Task: estimate the r²SCAN result for cubic Sn6Co7Y4 (Im-3m).
Answer: Y 4d projected DOS at the Fermi level (states/eV per Y atom) 0.27, Co 3d projected DOS at the Fermi level (states/eV per Co atom) 0.58, Sn 5s projected DOS at the Fermi level (states/eV per Sn atom) 0.019 and Sn 5p projected DOS at the Fermi level (states/eV per Sn atom) 0.20

Task: estimate the r²SCAN result for tetragonal Na10O3Br4 (I4/mmm).
Answer: volume 19.8 Å³ per atom